Simulation summary

We ran r2SCAN on a Zn atom (bonded to 3 O; to 5 O without the defect; 2.27 Å from the defect) at an O vacancy holding one H (charge +1; as H on metal; the missing O was bonded to 1 In and 2 Zn; nearest metals Zn at 1.8 Å, In at 2.2 Å, Zn at 2.3 Å, In at 2.8 Å and Ga at 3.1 Å) in amorphous InGaZnO4 quenched at 270 K/ps (remark: such values missed their lab check; a learned potential made the glass; includes a lasting rearrangement of the glass) and found that its ⁶⁷Zn quadrupole coupling C_Q (eQV_zz/h) is 48.2 MHz and its asymmetry parameter of the nuclear quadrupole interaction is 0.56.